When Ge2 Hf2 Nb1 Ti1 (P4$_2$/mmc) is calculated with linear response in PBEsol, the electron-phonon coupling constant is 0.47. We ran linear response in PBEsol on Ra2AgO4 (I4/mmm) and found that its electron-phonon coupling constant is 0.21.